{"formula": "Sc5GeS5", "sg": "C2/m", "xc": "PET-OMAD-S (machine-learned potential)", "elastic Debye temperature [K]": 468.6}
{"formula": "Mg4Zn4SeTe7", "sg": "Pmm2", "xc": "HSE", "elastic Debye temperature [K]": 212.7}
{"formula": "Sc4Ni2GaGe4", "sg": "C2/m", "xc": "GGA-PBEsol", "elastic Debye temperature [K]": 427.4}
{"formula": "RuPb2", "sg": "I4/mcm, tetragonal", "xc": "HSE", "elastic Debye temperature [K]": 221.4}